First-principles data

We ran r2SCAN+rVV10 on C15 Fe₂Y (No. 227) and found that its spin moment of Y is 0.55 μB and its spin moment of Fe is 2.56 μB. As measured, Fe2Y (Fd-3m) has an ordered moment of 1.77 μB (cubic, for Fe, from net magnetization and neutron Y moment).